Simulation summary

hydroxylated monoclinic HfO2(-111) surface (2.3 terminal OH/nm², 2.3 bridging OH/nm²), surface Hf atom (bonded to 6 O, and to N of the adsorbate; 1.8 Å below the adsorbate-free surface's top heavy atom) beside the adsorbed product of the step O-Zr(C5H5)(NMe2)2* + H2O → O-Zr(C5H5)(NMe2)(OH)* + HNMe2 (earlier: ZrCp(NMe2)3 binds at O-H and loses NMe2 as HNMe2), surface concentration Γ = 0.76 nm⁻² by r2SCAN ΔSCF on r2SCAN+rVV10 geometries (remark: its lab check passed, but had no case like this; its calibration, in a metal, may not carry over; the product may have lower forms; less sure for a transition metal in a compound) -> Hf 4f7/2 binding energy (referenced to the vacuum level of the adsorbate-free surface, calibrated to one measured line) 21.35 eV